Calculated properties

HfNi3Ge2 (space group P63/mmc), (10-10) surface, 10.5 Å film | HSE | WF 4.7 eV
Sn<sub>3</sub>Se<sub>4</sub> (space group C2/m) | MS-B86bl | density of electronic states g(E) within roughly 0.2 eV on either side of the Fermi level 0.394 states/eV per atom
LiSr2Fe2N3 (space group C2/c), neutral N vacancy (6-fold site), 32-atom cell, from the pure elements | SevenNet-l3i5 (machine-learned potential) | energy of formation 2.3 eV
W<sub>5</sub>V<sub>4</sub> (space group C2/m), (001) slab, 19.5-Å-thick slab | r²SCAN | avg. NN distance r<sub>NN</sub> 2.605 Å | slab thickness between the outermost nuclei 18.60 Å | shortest nearest-neighbor distance 2.509 Å
iron monoboride (space group Cmcm), Fe-site Co (Co<sub>Fe</sub>), 1 out of 12 | MS0 | density of electronic states g(E) within roughly 0.4 eV on either side of the Fermi level 0.424 states/eV per atom | spin polarization ratio near the Fermi energy -31.42 % | net spin magnetisation per cell 19.64 Bohr magnetons | highest spin moment of any atom 1.837 Bohr magnetons
WMo (space group Cmme), (010) surface, 4.5 Å film | GGA-PBEsol | WF 4.6 eV
Al<sub>2</sub>Ir<sub>3</sub>Mn (space group P4/mmm), neutral Mn vacancy (V<sub>Mn</sub>), 24-atom simulation cell, with respect to the elemental phases | TM (remark: doubtful: it includes the strain energy of another functional's geometry) | energy of formation 2.6 eV
CaCo2SiGe (space group I4mm), neutral N interstitial, 25-atom cell | r²SCAN | maximum host-atom displacement 0.456 Å